Simulation summary

| Formula | Symmetry | Functional | Result |
|---|---|---|---|
| GdCuO2 | P63/mmc | PBEsol | lattice constant a 3.590 Å; lattice constant c 11.25 Å |
| La2ZnGa2 | C2/m | r²SCAN | lattice constant a 10.89 Å; lattice constant b 4.643 Å; lattice constant c 11.14 Å |
| Zr₃Co₂Ga₄ | P6̄, hexagonal | r²SCAN | lattice constant a 6.615 Å; lattice constant c 3.806 Å |
| TiCr₂Mn | F4̄3m, cubic | PBEsol | lattice constant a 5.740 Å |